Calculated properties

Q: What does DD-PBE0 on HSE06 geometries give for a substitutional ruthenium impurity at the indium site (RuIn) in bixbyite In2O3 (charge +1, spin 1, on the In site with 6 O at a mean 2.18 Å, about Ci symmetry, nucleus: In with 6 O at 2.12 to 2.30 Å, 3.34 Å from the atom with the most spin, mean of 2 alike)?
A: The e²Qq/h of ¹¹⁵In is 171 MHz and the spin density integrated over the atom's Voronoi cell is 0.009 electrons.